Calculated properties

* Cd$_{2}$HgZnTe$_{4}$ (Pm, No. 6): hybrid DFT (HSE06) (remark: doubtful: it includes the strain energy of another functional's geometry) energy of mixing from Cd3ZnTe4 and Hg3ZnTe4 in the Pm structure 0.881 meV/atom